Formula  Symmetry  System  Theory  Remark  Theoretical minimum direct band gap [eV]  expt.
rock-salt SrSe  Fm-3m  (110) surface, 11.0 Å film  GLLB-SC  -  4.113  bulk SrSe (NaCl type, Fm-3m): smallest direct gap = 4.47 eV (single crystal, 2 K, direct gap at X point)
monoclinic KSb$_2$(010) slab  No. 12  6.3 Å thick film  r2SCAN  doubtful: the gap is so narrow that the bands may be crossed or inverted  0.154  -
rhombohedral Sc$_3$AlN$_4$(11-20) slab  No. 166  4.7 Å thick film  PBE  doubtful: the gap is so narrow that the bands may be crossed or inverted  0.118  -
rutile GeO$_2$(110) slab  -  15.6 Å thick film  HSE06  -  3.397  bulk GeO2 (rutile, P42/mnm): band gap = 4.68 eV